Simulation summary

| formula | space group | system | theory | ionization potential [eV] |
|---|---|---|---|---|
| NaTaNb₂O₅F₆ (001) | C2/c | - | r2SCAN | 7.09 |
| CaLaAgSe2S | Pnma | (101) surface | r2SCAN | 5.27 |
| Cd4OS3 | Pmn21 | (110) surface | r2SCAN | 6.54 |
| Sc2TiO5 | Cmc21 | (110) surface | r2SCAN | 6.41 |
| ScGa₂RhO₆ (100) | P2₁/m | - | r2SCAN | 5.19 |
| RuAsTe (100) | P2₁/c | - | r2SCAN | 5.20 |
| Fe₅AlS₈ (0001) | R3̄m | - | r2SCAN | 5.53 |
| Sr₂Sn (001) | Pnma | - | r2SCAN+rVV10 | 2.62 |
| CsRbCdSnTe₄ (110) | P4̄2c | - | r2SCAN+rVV10 | 3.35 |
| Ra2GeO4 | Pnma | (001) surface | r2SCAN | 3.97 |
| BaSrPdO₃ (001) | Fddd | - | r2SCAN+rVV10 | 2.67 |
| VReS4 | Pbcm | (001) surface | r2SCAN+rVV10 | 5.62 |
| beta-PbF₂ (111) | - | - | r2SCAN+rVV10 | 6.68 |
| Pt2TiO6 | Pbcn | (310) surface | r2SCAN+U | 6.47 |
| Cs₂LiBiO₃ (100) | P2₁/m | - | r2SCAN | 3.66 |
| Li2BeSiO4 | Pc | (010) surface | r2SCAN | 6.60 |
| Cs2KCrF6 | Fm-3m | (111) surface | r2SCAN | 3.34 |
| YSi₃O (0001) | P3̄m1 | - | r2SCAN | 3.28 |
| Ag₂MgGeS₄ (010) | Pc | - | r2SCAN | 6.02 |
| Na2Cd3SnO6 | P3112 | (11-24) surface | r2SCAN | 4.93 |
| Zn₂SiO₄-III (210) | - | - | r2SCAN+rVV10 | 7.34 |
| B₂AsP (112̄0) | R3m | - | r2SCAN+rVV10 | 5.52 |
| KMnFeO₄ (001) | P2₁/m | - | r2SCAN+U | 1.55 |
| Ag₂SnTeSe₂ (100) | Cmc2₁ | - | r2SCAN+rVV10 | 5.41 |
| gamma-GeTe (100) | Pnma | - | r2SCAN+rVV10 | 4.24 |
| ordered WSe₁.₅S₀.₅ (0001) | P6₃/mmc | - | r2SCAN+rVV10 | 5.28 |
| Cs₂Bi₂V₂WO₁₂ (010) | C2/c | - | r2SCAN | 5.97 |
| ZrSn₂O₆ (010) | Cmmm | - | r2SCAN | 7.38 |
| CuBe₃BS₅ (011) | C222₁ | - | r2SCAN | 5.61 |
| antifluorite Mg₂Sn (111) | Fm3̄m | - | r2SCAN+rVV10 | 3.41 |
| Mg4CdSe5 | P3m1 | (11-20) surface | r2SCAN+rVV10 | 6.21 |
| Zn₂SiSe₄ (101) | I4̄2m | - | r2SCAN+rVV10 | 6.03 |